DFT results

| formula | theory | remark | migration barrier of the pair of substitutional Hf and a vacancy on Rh sites (along [001]) [eV] | migration barrier of the pair of substitutional Hf and a vacancy on Rh sites (along [1-30]) [eV] | migration barrier of the Hf interstitial or interstitialcy (along [001]) [eV] |
|---|---|---|---|---|---|
| hafnium diffusion along the Σ5 (310)[001] symmetric tilt grain boundary in fcc rhodium | DFT (PBEsol) | the same calculation in r2SCAN missed its lab check | 1.47 | 1.63 | 1.53 |